At the r²SCAN level, a freestanding nanowire (growth direction [100], diameter 1.27 nm) of tungsten (Im-3m, #229) (25 atoms per repeat, 300 K, current along the wire) (remark: not checked against measurements) shows a ballistic conductance of 18.2 G₀, a ballistic conductance per cross-sectional area of 1.12 ×10¹⁵ S/m², a ratio to the bulk's ballistic conductance per area of 1.28 and a ratio to the bulk's conductivity (at the same constant relaxation time) of 0.937.

According to r²SCAN+rVV10, bis(ethylcyclopentadienyl)ruthenium adsorbed on OH-terminated wz-CoO(0001), 5.7 bridge-bonded OH per nm², a model for cobalt's native oxide (1.40 nm² cell) (remark: not checked against measurements) has a molecular adsorption energy (negative if bound) of -1.05 eV.

According to r²SCAN on HSE06 geometries, a carbon divacancy in 4H-silicon carbide (P63mc, #186) (4H polytype, charge -1, spin 1/2, on the quasi-cubic site of C and the quasi-cubic site of C, about C1 symmetry, nucleus: Si with 3 C at 1.87 to 1.93 Å, 3.12 Å from the atom with the most spin) has a net spin on the atom (in its Voronoi cell) of 0.106 electrons.

According to transition-state theory on optB88-vdW//r²SCAN+rVV10, the reaction O-H* + SiMe3(NMe2) → O-SiMe3* + HNMe2 (SiMe3(NMe2) = (dimethylamino)trimethylsilane) on a-Si2N2O with NH2, OH and NH surface densities of 1.7, 3.4 and 3.4 nm⁻² (1.18 nm² cell, gas at 10 Pa) (remark: r2SCAN+rVV10 missed its lab check on sticking probabilities; its edge-sharing tetrahedra may be unusually reactive; one patch of a glass that a learned potential made; the slab has a lower form) has a Arrhenius activation energy of the reaction from the adsorbed state (250 °C) of 0.53 eV, a log10 of the rate constant of the reaction from the adsorbed state in s⁻¹ (250 °C) of 6.3, a log10 of the reverse rate constant in s⁻¹ (250 °C) of 0.2 and a log10 of the reaction probability per collision (250 °C) of -3.7.